First-principles data

AgH2OCl (Pmma) / DFT-PBEsol / conduction-band effective mass 0.36 m_0
ZrV$_{2}$S$_{4}$ (Cm) / DFT-PBEsol / net spin moment 0.08 μ_B/atom
ScTiHf2Pd12 (I4/mmm), -1% uniaxial strain along [100] / DFT-PBEsol / V/N 15.1 Å³ per atom
La$_{3}$MnSb$_{5}$ (P6$_{3}$/mcm) / DFT-HSE06 (remark: doubtful: it includes the strain energy of another functional's geometry) / formation energy per atom -1.00 eV per atom